When the potassium tin selenide K2SnSe3 [P-1, #2] is calculated with r2SCAN+rVV10, the volumetric mass density is 3.69 g/cc, the signed distance to the hull of all other phases (positive above) is 8 meV per atom and the cohesive energy Ec is 3.28 eV atom⁻¹. Experiment gives K2SnSe3 (P-1) a density of 3.53 g/cm³ (triclinic, single crystal, calculated from X-ray cell).
When La3B2N4 [Immm, #71] is calculated with DFT (r2SCAN), the volumetric mass density is 6.41 g/cc, the signed distance to the hull of all other phases (positive above) is -17 meV per atom, the cohesive energy Ec is 6.32 eV atom⁻¹ and the total density of states (TDOS) at EF is 0.12 per eV per atom. When La3B2N4 (Immm) is measured, the density is 6.42 g/cm³ (orthorhombic, calculated from X-ray cell, X-ray diffraction).
When the Sc-Mg-Ga compound Sc5MgGa3 [P6_3/mcm, #193] is calculated with DFT (r2SCAN), the volumetric mass density is 4.22 g/cc, the signed distance to the hull of all other phases (positive above) is 7 meV per atom, the cohesive energy Ec is 3.91 eV atom⁻¹ and the total density of states (TDOS) at EF is 0.62 per eV per atom.
When Mn8Co [I4/mmm] is calculated with DFT (r2SCAN), the volumetric mass density is 6.52 g/cc, the signed distance to the hull of all other phases (positive above) is 35 meV per atom, the cohesive energy Ec is 3.43 eV atom⁻¹ and the total density of states (TDOS) at EF is 0.72 per eV per atom.